r²SCANh gives Li$_2$SrSnTe$_4$ [I$\bar{4}$2m] an enthalpy of formation of -1.05 eV per atom.